First-principles data

Task: estimate the HSE06 hybrid DFT result for strontium dioxide (space group Cmcm, no. 63).
Answer: total energy with respect to the C2/c structure 38.01 meV per atom

Q: What does r2SCAN+SOC give for Mg$_{2}$TaN$_{3}$ (magnesium tantalum nitride) (space group C2/m, no. 12) (remark: doubtful: it includes the strain energy of another functional's geometry)?
A: The total energy with respect to the C2/c structure is -1.32 meV per atom.

Q: What does rev-vdW-DF2 give for Se (space group R-3)?
A: The total energy with respect to the C2/c structure is -54.67 meV per atom.

Q: What does optB88-vdW give for M'-type lutetium orthotantalate?
A: The total energy with respect to the C2/c structure is -2.63 meV per atom.